{"compound": "S9Sb2Si3", "space_group": "P63/m", "system": "-1% (0001) biaxial strain", "method": "r2SCAN+D3(BJ)", "lattice strain Δd/d0 of the (0001) planes [%]": 0.929}
{"compound": "Sn3Te4", "space_group": "R-3m", "system": "+1.5% (0001) biaxial strain", "method": "r2SCAN+rVV10", "lattice strain Δd/d0 of the (0001) planes [%]": -1.542}
{"compound": "Ge3Sn8C", "space_group": "P3m1", "system": "+1.5% biaxial strain in the (0001) plane", "method": "r2SCAN", "lattice strain Δd/d0 of the (0001) planes [%]": -0.721}
{"compound": "ordered In0.4Al0.6As0.2P0.8", "space_group": "R3m", "system": "-0.8% (0001) biaxial strain", "method": "HSE06", "lattice strain Δd/d0 of the (0001) planes [%]": 0.432}